At the MACE-MPA-0 (machine-learned potential) level, Ba2Zn2SnAs in P-6m2 shows a formation energy of -0.61 eV/atom.

According to LDA (VWN), tetragonal NbTiPb₂O₆ in P4/mmm has a density of states within about 0.2 eV of the Fermi level of 0.246 states/eV per atom.